## Ca2La4Sn2CN [I4/mmm, tetragonal]
PBEsol results
remark: doubtful: the cell and its end members may not have kept one structure
ΔE_mix vs. P4/mmm CaLa2SnN and P4/mmm CaLa2SnC: -4.752 meV atom⁻¹